First-principles data

Compound	Symmetry	Case	Theory	Remark	Result
(010) Cd3HgS3Se surface	#8	film 8.4 angstroms in thickness	r2SCAN+D4	-	computed Eg (direct) 1.850 eV
HgGaTeI	#156	two-dimensional crystal, 2 layers thick	HSEsol	-	computed Eg (direct) 1.679 eV; directional harmonic mean hole mass ⟨1/mh*⟩⁻¹ 3.178 m₀
ordered InP0.5Sb0.5	-	slab model of the (110) surface, about 9 Å thick, with nitrogen in place of the outermost phosphorus	hybrid DFT (HSE06)	-	computed Eg (direct) 1.107 eV
Pb4SnS4Se	#8	-	HSE03	-	computed Eg (direct) 0.531 eV
LiCdBO3 (lithium cadmium borate)	#2	(001) face, film 11.0 angstroms in thickness	r2SCAN+D4	-	computed Eg (direct) 3.515 eV
GaVO4	C2/m	-	hybrid DFT (HSE06)	-	computed Eg (direct) 3.988 eV
(10-10) Li3LaAs2 surface	#164	film 7.5 angstroms in thickness	hybrid DFT (HSE06)	-	computed Eg (direct) 1.077 eV
BaSrAgBi	#216	-	hybrid DFT (HSE06)	doubtful	computed Eg (direct) 0.647 eV
(010) LaSbP2 surface	#8	film 4.0 angstroms in thickness	hybrid DFT (HSE06)	doubtful: the cells may differ in a second way, such as a distortion that only some of them made, so their differences needn't come from the stated change	computed Eg (direct) 0.983 eV
BaSbSe2F	#14	two-dimensional crystal, 2 layers thick	HSE06+D3	-	computed Eg (direct) 2.043 eV
(110) RhAsS surface	#198	film 4.1 angstroms in thickness	hybrid DFT (HSE06)	-	computed Eg (direct) 0.657 eV
(11-20) NaGeBiTe3 surface	#156	film 6.5 angstroms in thickness	hybrid DFT (HSE06)	-	computed Eg (direct) 1.209 eV